formula, symmetry, case, method, remark, substitution energy E_sub [eV]
Ag2ZnSiTe4, I-42m, "Ge substituting for Si, 1 in 5", MACE-MPA-0 (machine-learned potential), -, 0.0
TiPtO4, "I41md, No. 109", "P incorporated on the O sublattice (next to 2 Pt and 1 Ti), 1 in every 24 substituted", LDA, doubtful: it includes the strain energy of another functional's geometry, 4.1
MgPbSnS3, "P3m1, No. 156", "Al incorporated on the Sn sublattice (site 1 of 2), 1 in every 8 substituted", MACE-MPA-0 (machine-learned potential), -, -0.7
In2PAs, "P4/mmm, No. 123", "Ge incorporated on the As sublattice, 1 in every 8 substituted", LDA, doubtful: it includes the strain energy of another functional's geometry, 0.6
MgZn2S2Te, "Imm2, No. 44", "Li incorporated on the Mg sublattice, 1 in every 5 substituted", MACE-MPA-0 (machine-learned potential), -, 0.2
delafossite copper indium oxide, -, "Zr incorporated on the Cu sublattice, 1 in every 13 substituted", PBEsol, -, -1.4
Ca2MgZnBi4, "C2, No. 5", "Ga incorporated on the Zn sublattice, 1 in every 4 substituted", HSE06, -, 0.7
Ag2CO3, P21/m, "Se substituting for C, 1 in 6", LDA, doubtful: it includes the strain energy of another functional's geometry, 2.6
Sn3GeSSe7, "P3m1, No. 156", "Bi incorporated on the Se sublattice (site 6 of 7), 1 in every 21 substituted", rVV10, doubtful, 0.6
Y4CuIn, "P21/m, No. 11", "Sr incorporated on the Y sublattice (12-fold site), 1 in every 16 substituted", mBEEF, doubtful: it includes the strain energy of another functional's geometry, 0.5
Zr4PN2, Cmcm, "C substituting for N, 1 in 8", MS-PBEl, doubtful: it includes the strain energy of another functional's geometry, 1.2
silicon diselenide (SiSe2), "P21/c, No. 14", "Re incorporated on the Si sublattice (site 2 of 2), 1 in every 8 substituted", r2SCAN+D3(BJ), -, 2.6
L12 TaCo3, Pm-3m, "Hf substituting for Ta, 1 in 8", r²SCAN, -, 0.1
TiIr2RhAl4, "R-3m, No. 166", "In incorporated on the Al sublattice (8-fold site), 1 in every 16 substituted", r²SCAN, not the ground state, 1.7
Sc2S3, Fddd, "In substituting for Sc (site 2 of 2), 1 in 16", PET-OMat-S+D3(BJ) (machine-learned potential), -, 4.0
Cd7Se3Te4, "R3m, No. 160", "S incorporated on the Te sublattice (site 1 of 4), 1 in every 12 substituted", SevenNet-l3i5 (machine-learned potential), -, -0.3